Calculations on Sn3SiO8 in P2, #3 with DFT-PBE yield an electron effective mass of 0.22 m_e.